Simulation summary

Q: What does DFT (r2SCAN) give for Zr4RbO2N3 (P6_3/mmc, #194)?
A: The ΔH_f is -2.22 eV per atom.

Q: What does r2SCAN+rVV10 give for zirconium aluminum carbide (ZrAl8C7) (R-3m, #166)?
A: The magnetization M is 0.00 Bohr magnetons per atom.

Q: What does HSEsol give for Cd3Hg7AgGdTe4Se8 (P1, #1)?
A: The maximum on-site magnetic moment is 7.01 μB and the magnetization is 0.11 T.

Q: What does HSEsol give for Cs17Pr18AuS36 (Amm2)?
A: The ΔH_f is -1.98 eV per atom.

Q: What does DFT (r2SCAN) give for the (01-15) surface of Mg2PtCu3 (R-3m)?
A: The vacuum work function is 4.23 eV.

Task: estimate the r2SCAN+rVV10 result for U2ScLiO4Cl8 (C2, #5).
Answer: shear elastic modulus 7 GPa and elastic modulus 18 GPa

Task: estimate the DFT (r2SCAN) result for an ordered Ni2Ge0.5Si0.5(013) slab (Pnma, #62) (nonmagnetic calculation).
Answer: surface formation energy 1.87 J m-2

Task: estimate the DFT (r2SCAN) result for Zr9Li2C6O6 (C2/m, #12).
Answer: volumetric mass density 5.76 g cm⁻³, energy relative to competing phases 69 meV/atom, cohesive energy 7.09 eV per atom and density of states at the Fermi level 0.11 per eV per atom

Task: estimate the r2SCAN+rVV10 result for lead scandium sulfide (PbSc2S4) (Fd-3m, #227).
Answer: magnetization M 0.00 Bohr magnetons per atom

Task: estimate the r2SCAN+rVV10 result for a Pb2RaTeSe2(01-11) slab (P-3m1, #164).
Answer: surface formation energy 0.42 J m-2

Q: What does r2SCAN+rVV10 give for a Ca4GeTeSeS3(001) slab (P4/nmm, #129)?
A: The surface formation energy is 0.32 J m-2.

Q: What does hybrid DFT (HSE06) give for thallium barium tantalum oxide (TlBa2TaO6) (Fm-3m, #225)?
A: The calculated E_g^dir is 4.17 eV and the calculated fundamental gap including spin–orbit effects is 3.85 eV.